Formula; Symmetry; Theory; Mean electron effective mass [m_e]
Na4Al2Sc2Te5Se3; Cm; r²SCAN; 0.35